First-principles data

| crystal | space group | system | theory | remark | result | measured |
|---|---|---|---|---|---|---|
| Mn3NbTi2 | No. 123 | - | MS-B86bl | doubtful: it includes the strain energy of another functional's geometry | enthalpy of formation -0.21 eV atom⁻¹ | - |
| CuO6PbPt2 | No. 65 | - | DFT (PBEsol) | - | volume 12.1 Å^3/atom | - |
| Ag2GaIn6 | No. 164 | - | HSE06 hybrid DFT | - | density of states within about 0.2 eV of the Fermi energy 0.313 states/eV per atom | - |
| C2CuN3 | No. 63 | +1.2% shear strain between [001] and [100] | r2SCAN+D3(BJ) | doubtful | directional harmonic mean hole mass ⟨1/m_h*⟩⁻¹ 1.013 m₀ | - |
| Hf2N2Se | No. 71 | - | DFT (PBEsol) | - | enthalpy of formation -1.67 eV atom⁻¹ | - |
| Ca4Bi2O | I4/mmm | - | vdW-DF-C09 | - | computed bandgap 0.83 eV | - |
| SrIrRhO6 | P-31m | - | optB88-vdW | - | magnetic moment 0.08 μB/atom | - |
| SiC2N4 | Pn-3m | +1% biaxial strain in the (001) plane | WC | - | strain energy per atom -0.115 meV/atom; mean in-plane stress (negative in compression) -0.089 GPa | - |
| S2TlYb | No. 194 | - | DFT (PBEsol) | - | average electron effective mass 0.36 m₀ | - |
| Ba2FeO6Ta | No. 123 | -0.8% biaxial strain in the (001) plane | PBEsol+DMFT | not the ground state | maximum long-time d-shell magnetic moment in the paramagnetic phase 4.630 μ_B; largest instantaneous d-shell magnetic moment 4.667 μ_B | - |
| Pb2SrTe3 | No. 164 | - | r2SCAN meta-GGA | - | volume 36.0 Å^3/atom | - |
| Bi2GaIn | No. 43 | - | DFT (PBEsol) | - | unit-cell parameter a 9.211 Å; b 9.233 Å; lattice parameter c 12.98 Å; D_calc 7.253 g/cm^3; mean NN distance 2.782 Å | - |
| Al4CO4 | Cmc21 | - | MGGAC | - | computed bandgap 4.74 eV | - |
| CaSnI4 | C2/m | - | r2SCAN+rVV10 | - | volume 40.8 Å^3/atom | - |
| Mg4S7Sn3 | No. 44 | - | r2SCANh | - | computed bandgap 0.74 eV | - |
| MoSe8V2W | No. 8 | -2.4% biaxial strain in the (100) plane, other dimensions held | r2SCAN-L | - | density of states within about 0.4 eV of the Fermi energy 0.413 states/eV per atom | - |
| MgHg3S2Se2 | R3m | - | r2SCAN+rVV10 | doubtful: it includes the strain energy of another functional's geometry | enthalpy of formation -0.53 eV atom⁻¹ | - |
| AsCaCuF | No. 129 | +1% uniaxial strain along [100], other dimensions held | r2SCAN+D3(BJ) | - | density of states within about 0.2 eV of the Fermi energy 0.402 states/eV per atom; strain energy per atom 0.731 meV/atom; uniaxial tensile stress (negative in compression) 1.082 GPa | - |
| Ga4Si2TeSe | I-4 | at 1 GPa | DFT (PBEsol) | - | volume 24.2 Å^3/atom | - |
| MgVI4 | P2/m | - | DFT (PBEsol) | - | highest spin magnetic moment among all atomic sites 2.671 μ_B | - |
| BaZn2 | C2/c | - | r2SCAN meta-GGA | - | computed bandgap 0.00 eV | - |
| γ-CuI | - | - | r2SCAN meta-GGA | - | G_VRH 16.48 GPa; E_VRH 43.98 GPa; C11 56.72 GPa; C12 37.98 GPa; C44 24.05 GPa | C11 45.1 GPa (sphalerite), C12 30.7 GPa (sphalerite), C44 18.2 GPa (sphalerite) |
| CaNiO2 | No. 123 | - | HSE06 hybrid DFT | - | D_calc 4.742 g/cm^3; mean NN distance 2.242 Å; unit-cell parameter a 3.195 Å; b 3.196 Å; lattice parameter c 4.484 Å; average of the 6 shortest interatomic distances from the Ca site 2.254 Å | - |
| InB4N2Sb3 | R3m | - | r2SCAN+rVV10 | - | enthalpy of formation 0.58 eV atom⁻¹ | - |